polar orthorhombic (Pca21) Hf0.5Zr0.5O2 with Y on 6.25% of the cation sites and P on 6.25% of the cation sites, stress-free, one quasi-random Hf14Zr14Y2P2O64 cell, single domain, axis 1 the long one and 3 along the polarization as counted from fluorite by DFT-PBEsol (remark: not checked against measurements) => e$_{31}$ -1.17 C/m², e$_{32}$ -1.43 C/m², e$_{15}$ 0.02 C/m², e$_{24}$ 0.76 C/m²
wurtzite-structure GaN containing 25 at.% strontium and 25 at.% silicon relative to total cations, single-domain, fully relaxed Ga$_{24}$Sr$_{12}$Si$_{12}$N$_{48}$ supercell, one special quasi-random structure by DFT-PBEsol (remark: not checked against measurements) => e$_{31}$ -0.31 C/m², e$_{15}$ -0.23 C/m², substrate-clamped piezoelectric coefficient (e$_{31}$,f) -0.50 C/m²
Hf$_{0.5}$Zr$_{0.5}$O$_{2}$:(Sc,V) in the polar Pca2₁ phase, on 9.38% and 9.38% of cation sites respectively, 0 GPa, Hf$_{13}$Zr$_{13}$Sc$_{3}$V$_{3}$O$_{64}$ quasirandom supercell, single configuration, single domain, 1-axis on the long axis, 3-axis on the polarization vector as defined from cubic fluorite by DFT (LDA) (remark: not checked against measurements) => e$_{31}$ -1.57 C/m², e$_{32}$ -1.43 C/m², e$_{15}$ -0.70 C/m², e$_{24}$ 0.70 C/m²
wurtzite-structure GaN containing 16.7 at.% strontium and 16.7 at.% tin relative to total cations, single-domain, fully relaxed Ga$_{32}$Sr$_{8}$Sn$_{8}$N$_{48}$ supercell, one special quasi-random structure by r2SCAN+rVV10 (remark: not checked against measurements; the gap is narrow, which makes responses unsure; linear only in small strains) => e$_{31}$ -0.63 C/m², e$_{15}$ -0.34 C/m², substrate-clamped piezoelectric coefficient (e$_{31}$,f) -0.75 C/m²
polar Pca2₁ ZrO$_{2}$ containing Eu on 12.5% of cation sites together with compensating O-site vacancies on 3.12% of O sites, 0 GPa, Zr$_{28}$Eu$_{4}$O$_{62}$ quasirandom supercell, single configuration, single domain, 1-axis on the long axis, 3-axis on the polarization vector as defined from cubic fluorite by hybrid DFT (HSE06) (remark: not checked against measurements; a more distorted form of the stress-free polar phase is lower) => e$_{31}$ -0.72 C/m², e$_{32}$ -1.02 C/m², e$_{15}$ -0.05 C/m², e$_{24}$ 0.73 C/m²